DFT results

With r2SCAN, we obtain for In substituting for Ge (site 2 of 2) in GeSi2 (P3m1) (1 in 8) (remark: doubtful) a total spin magnetic moment of the cell of 0.220 μ_B and a largest local spin magnetic moment μ_spin of 0.017 μ_B.